* MgAl₂O₄ [R3m]: AM05 (remark: doubtful: it includes the strain energy of another functional's geometry) energy relative to the Fd-3m structure 53.33 meV/atom
* Mg₂TiO₄ [Pbam]: DFT-PBEsol energy relative to the Fd-3m structure 58.08 meV/atom
* Ti₂C [Pbcn]: HSEsol (remark: doubtful: it includes the strain energy of another functional's geometry) energy relative to the Fd-3m structure 71.78 meV/atom
* inverse spinel Mg₂SnO₄ [Imma]: DFT-r2SCAN energy relative to the Fd-3m structure -25.02 meV/atom